Computed values

- MoFeBa2O6 (#139): r2SCAN formation energy -2.57 eV per atom
- PdHf2Si (#38): PBE density 11.11 g/cm³, energy above competing phases 104 meV/atom, cohesive energy 5.98 eV/atom, states at Fermi level 0.83 per eV per atom
- Li2ZrBr6 (P-31c): r2SCAN formation energy -1.66 eV per atom
- Fe3Li4O8 (#1): r2SCAN+U volume 9.0 Å³ per atom
- MnSO4·H2O (#15): r2SCAN+U density 2.91 g/cm³, energy above competing phases -17 meV/atom; vs experiment: density 2.9 g/cm³
- Bi2Se2S (#156): r2SCAN+D4 density 7.02 g/cm³, energy above competing phases 25 meV/atom
- Ac2NiMnO6 (P-3m1): r2SCAN+U (remark: the magnetic order is undecided) magnetic moment 0.03 μB per atom
- In2LiSbO6 (#31): r2SCAN density 6.17 g/cm³
- Au4UBaSi4 (#123): PBE density 10.55 g/cm³, energy above competing phases 83 meV/atom, cohesive energy 4.20 eV/atom, states at Fermi level 0.77 per eV per atom
- β1-Ni3Si: the RPA on formation and cohesion (on PBEsol's orbitals) formation energy by the RPA -0.39 eV per atom; vs experiment: formation enthalpy -149 kJ/mol (298 K)
- CuAgTlO4 (#15): r2SCAN magnetic moment 0.00 μB per atom
- BiCaBa2O6 (#225): r2SCAN density 6.35 g/cm³, energy above competing phases 78 meV/atom, cohesive energy 4.79 eV/atom, states at Fermi level 0.60 per eV per atom
- BiAuS2 (R-3m): r2SCAN volume 21.8 Å³ per atom
- AcMnAs2 (P4/nmm): r2SCAN volume 23.9 Å³ per atom
- NaCsH2Se2 (#87): G0W0 from r2SCAN, before the exciton theoretical band gap by G0W0, before the exciton 5.10 eV
- FeLiP (#129): PBEsol formation energy -0.71 eV per atom